Computed values

1. Ba$_{3}$Sc$_{2}$O$_{7}$ (I4/mmm, No. 139), neutral barium self-interstitial, relative to the pure elements, supercell of 24 atoms: GGA-PBEsol defect formation energy -2.54 eV
2. Sr$_{8}$Sn$_{4}$PO$_{15}$ (Cmm2, No. 35): GGA-PBEsol (remark: doubtful: the moment doesn't fit the electron count, so bands are partly filled on this k-mesh) largest spin moment on one atom 0.323 μB
3. ZrPd$_{6}$Zn (P4/mmm, No. 123), neutral palladium-on-zinc antisite defect, relative to the pure elements, supercell of 32 atoms: HSE06 hybrid DFT (remark: doubtful: it includes the strain energy of another functional's geometry) defect formation energy 1.53 eV
4. ScSi (Pnma, No. 62), gallium dopant on a silicon site, sublattice concentration 1/16: GAM density of states within about 0.4 eV of the Fermi level 0.497 states/eV per atom